According to binary-encounter-Bethe (BEB) theory on G0W0 levels//ωB97X-D3(BJ), gaseous GaMe3(AsH3) (name: (arsine)trimethylgallium) (remark: not checked against measurements) has a total electron-impact ionization cross section at 70 eV of 18.9 Å², a total electron-impact ionization cross section at 100 eV of 18.0 Å², a total electron-impact ionization cross section at 200 eV of 14.1 Å², a total electron-impact ionization cross section at 500 eV of 8.31 Å² and a total electron-impact ionization cross section at 1000 eV of 5.10 Å².

At the binary-encounter-Bethe (BEB) theory on G0W0 levels//ωB97X-D3(BJ) level, gaseous YOBr (name: bromooxoyttrium) (remark: not checked against measurements) shows a total electron-impact ionization cross section at 70 eV of 11.7 Å², a total electron-impact ionization cross section at 100 eV of 11.2 Å², a total electron-impact ionization cross section at 200 eV of 8.70 Å², a total electron-impact ionization cross section at 500 eV of 5.04 Å² and a total electron-impact ionization cross section at 1000 eV of 3.04 Å².

According to binary-encounter-Bethe (BEB) theory on G0W0 levels//ωB97X-D3(BJ), gaseous InCl2(StBu) (name: (tert-butanethiolato)dichloroindium) (remark: not checked against measurements) has a total electron-impact ionization cross section at 70 eV of 25.9 Å², a total electron-impact ionization cross section at 100 eV of 25.0 Å², a total electron-impact ionization cross section at 200 eV of 19.6 Å², a total electron-impact ionization cross section at 500 eV of 11.5 Å² and a total electron-impact ionization cross section at 1000 eV of 6.97 Å².

According to binary-encounter-Bethe (BEB) theory on G0W0 levels//ωB97X-D3(BJ), gaseous GeCl2(thf) (name: dichloro(tetrahydrofuran)germanium) (remark: not checked against measurements) has a total electron-impact ionization cross section at 70 eV of 23.2 Å², a total electron-impact ionization cross section at 100 eV of 22.3 Å², a total electron-impact ionization cross section at 200 eV of 17.4 Å², a total electron-impact ionization cross section at 500 eV of 10.0 Å² and a total electron-impact ionization cross section at 1000 eV of 6.04 Å².

At the binary-encounter-Bethe (BEB) theory on G0W0 levels//ωB97X-D3(BJ) level, gaseous iPrCp (name: isopropylcyclopentadienyl radical) (remark: not checked against measurements) shows a total electron-impact ionization cross section at 70 eV of 20.8 Å², a total electron-impact ionization cross section at 100 eV of 20.1 Å², a total electron-impact ionization cross section at 200 eV of 15.7 Å², a total electron-impact ionization cross section at 500 eV of 9.14 Å² and a total electron-impact ionization cross section at 1000 eV of 5.52 Å².

At the binary-encounter-Bethe (BEB) theory on G0W0 levels//ωB97X-D3(BJ) level, gaseous NbOBr2 (name: dibromooxoniobium) (remark: not checked against measurements) shows a total electron-impact ionization cross section at 70 eV of 14.2 Å², a total electron-impact ionization cross section at 100 eV of 13.6 Å², a total electron-impact ionization cross section at 200 eV of 10.6 Å², a total electron-impact ionization cross section at 500 eV of 6.15 Å² and a total electron-impact ionization cross section at 1000 eV of 3.71 Å².

At the binary-encounter-Bethe (BEB) theory on G0W0 levels//ωB97X-D3(BJ) level, gaseous GaH2(SiMe3) (name: dihydrido(trimethylsilyl)gallium) (remark: not checked against measurements) shows a total electron-impact ionization cross section at 70 eV of 17.6 Å², a total electron-impact ionization cross section at 100 eV of 16.8 Å², a total electron-impact ionization cross section at 200 eV of 13.1 Å², a total electron-impact ionization cross section at 500 eV of 7.70 Å² and a total electron-impact ionization cross section at 1000 eV of 4.72 Å².

At the binary-encounter-Bethe (BEB) theory on G0W0 levels//ωB97X-D3(BJ) level, gaseous IrOCl2 (name: dichlorooxoiridium) (remark: not checked against measurements) shows a total electron-impact ionization cross section at 70 eV of 13.6 Å², a total electron-impact ionization cross section at 100 eV of 13.3 Å², a total electron-impact ionization cross section at 200 eV of 10.8 Å², a total electron-impact ionization cross section at 500 eV of 6.40 Å² and a total electron-impact ionization cross section at 1000 eV of 3.90 Å².

According to binary-encounter-Bethe (BEB) theory on G0W0 levels//ωB97X-D3(BJ), gaseous InMe2Br (name: bromodimethylindium) (remark: not checked against measurements) has a total electron-impact ionization cross section at 70 eV of 15.4 Å², a total electron-impact ionization cross section at 100 eV of 14.7 Å², a total electron-impact ionization cross section at 200 eV of 11.6 Å², a total electron-impact ionization cross section at 500 eV of 6.81 Å² and a total electron-impact ionization cross section at 1000 eV of 4.15 Å².

At the binary-encounter-Bethe (BEB) theory on G0W0 levels//ωB97X-D3(BJ) level, gaseous SiF2(NH3) (name: amminedifluorosilicon) (remark: not checked against measurements) shows a total electron-impact ionization cross section at 70 eV of 8.41 Å², a total electron-impact ionization cross section at 100 eV of 8.50 Å², a total electron-impact ionization cross section at 200 eV of 7.18 Å², a total electron-impact ionization cross section at 500 eV of 4.45 Å² and a total electron-impact ionization cross section at 1000 eV of 2.76 Å².

At the binary-encounter-Bethe (BEB) theory on G0W0 levels//ωB97X-D3(BJ) level, gaseous GeCl3(dmp) (name: trichloro(3-dimethylaminopropyl)germane) (remark: not checked against measurements) shows a total electron-impact ionization cross section at 70 eV of 30.3 Å², a total electron-impact ionization cross section at 100 eV of 29.1 Å², a total electron-impact ionization cross section at 200 eV of 22.6 Å², a total electron-impact ionization cross section at 500 eV of 13.0 Å² and a total electron-impact ionization cross section at 1000 eV of 7.83 Å².

According to binary-encounter-Bethe (BEB) theory on G0W0 levels//ωB97X-D3(BJ), gaseous SnH3(NMe2) (name: (dimethylamido)trihydridotin) (remark: not checked against measurements) has a total electron-impact ionization cross section at 70 eV of 14.0 Å², a total electron-impact ionization cross section at 100 eV of 13.3 Å², a total electron-impact ionization cross section at 200 eV of 10.2 Å², a total electron-impact ionization cross section at 500 eV of 5.83 Å² and a total electron-impact ionization cross section at 1000 eV of 3.49 Å².

At the binary-encounter-Bethe (BEB) theory on G0W0 levels//ωB97X-D3(BJ) level, gaseous GeMe3(OMe) (name: methoxytrimethylgermane) (remark: not checked against measurements) shows a total electron-impact ionization cross section at 70 eV of 18.0 Å², a total electron-impact ionization cross section at 100 eV of 17.4 Å², a total electron-impact ionization cross section at 200 eV of 13.7 Å², a total electron-impact ionization cross section at 500 eV of 8.00 Å² and a total electron-impact ionization cross section at 1000 eV of 4.83 Å².

According to binary-encounter-Bethe (BEB) theory on G0W0 levels//ωB97X-D3(BJ), gaseous IrCl2 (name: iridium dichloride) (remark: not checked against measurements) has a total electron-impact ionization cross section at 70 eV of 12.7 Å², a total electron-impact ionization cross section at 100 eV of 12.2 Å², a total electron-impact ionization cross section at 200 eV of 9.61 Å², a total electron-impact ionization cross section at 500 eV of 5.61 Å² and a total electron-impact ionization cross section at 1000 eV of 3.39 Å².

At the binary-encounter-Bethe (BEB) theory on G0W0 levels//ωB97X-D3(BJ) level, gaseous SnMe3(OSiMe3) (name: trimethyl(trimethylsiloxo)tin) (remark: not checked against measurements) shows a total electron-impact ionization cross section at 70 eV of 28.6 Å², a total electron-impact ionization cross section at 100 eV of 27.5 Å², a total electron-impact ionization cross section at 200 eV of 21.3 Å², a total electron-impact ionization cross section at 500 eV of 12.3 Å² and a total electron-impact ionization cross section at 1000 eV of 7.39 Å².

According to binary-encounter-Bethe (BEB) theory on G0W0 levels//ωB97X-D3(BJ), gaseous MgCpBr (name: bromo(cyclopentadienyl)magnesium) (remark: not checked against measurements) has a total electron-impact ionization cross section at 70 eV of 18.5 Å², a total electron-impact ionization cross section at 100 eV of 17.5 Å², a total electron-impact ionization cross section at 200 eV of 13.4 Å², a total electron-impact ionization cross section at 500 eV of 7.64 Å² and a total electron-impact ionization cross section at 1000 eV of 4.58 Å².